crystal	symmetry	method	remark	mixing enthalpy with respect to Pa-3 SiN2 and Pa-3 SiAs2 [meV atom⁻¹]
As1 N1 Si1	P213	SCAN	doubtful: it includes the strain energy of another functional's geometry	431.8